## AgInI4 (P-3m1), Te substituting for I (site 3 of 4), 1 in 24
LDA results
average DOS within approximately ±0.4 eV of the Fermi level: 0.677 states/eV per atom

## AlCu (P-1, #2)
LAK results
average DOS within approximately ±0.4 eV of the Fermi level: 0.196 states/eV per atom